At the DFT-r2SCAN level, ordered Ba$_{0.5}$Ca$_{0.5}$Al$_2$O$_4$ (P$\bar{3}$1m) shows a mean Bader basin volume (Ba) of 22.3 Å³, a mean Bader basin volume (Ca) of 12.1 Å³, a mean Bader basin volume (Al) of 3.5 Å³ and a mean Bader basin volume (O) of 16.3 Å³.

According to r²SCAN+rVV10, Ba$_2$LiAsO (P2$_1$/m) has a mean Bader basin volume (Li) of 3.6 Å³, a mean Bader basin volume (Ba) of 28.0 Å³, a mean Bader basin volume (As) of 45.1 Å³ and a mean Bader basin volume (O) of 18.7 Å³.

According to DFT-r2SCAN, Co2HfGe (Cmcm) has a mean Bader basin volume (Co) of 14.0 Å³, a mean Bader basin volume (Hf) of 13.2 Å³ and a mean Bader basin volume (Ge) of 15.6 Å³.

At the DFT-r2SCAN level, Ba2SrUO6 (P21/c) shows a mean Bader basin volume (Ba) of 24.6 Å³, a mean Bader basin volume (Sr) of 16.3 Å³, a mean Bader basin volume (U) of 14.0 Å³ and a mean Bader basin volume (O) of 15.8 Å³.

According to DFT-r2SCAN, IrCaB (P$\bar{6}$m2) has a mean Bader basin volume (Ca) of 13.3 Å³, a mean Bader basin volume (Ir) of 26.5 Å³ and a mean Bader basin volume (B) of 10.5 Å³.

According to DFT-r2SCAN, In$_4$PtSc$_5$ (P4/mmm) has a mean Bader basin volume (Sc) of 13.0 Å³, a mean Bader basin volume (Pt) of 26.7 Å³ and a mean Bader basin volume (In) of 30.9 Å³.

At the r²SCAN+U level, Na$_3$CrAsO$_7$C (P2$_1$/m) shows a mean Bader basin volume (Na) of 8.6 Å³, a mean Bader basin volume (Cr) of 10.9 Å³, a mean Bader basin volume (C) of 3.6 Å³, a mean Bader basin volume (As) of 7.8 Å³ and a mean Bader basin volume (O) of 16.2 Å³.

According to r²SCAN+rVV10, C$_{14}$H$_{14}$ClNO$_2$S (P$\bar{1}$) has a mean Bader basin volume (C) of 10.4 Å³, a mean Bader basin volume (H) of 6.2 Å³, a mean Bader basin volume (O) of 17.5 Å³, a mean Bader basin volume (N) of 13.4 Å³, a mean Bader basin volume (S) of 5.7 Å³ and a mean Bader basin volume (Cl) of 30.2 Å³.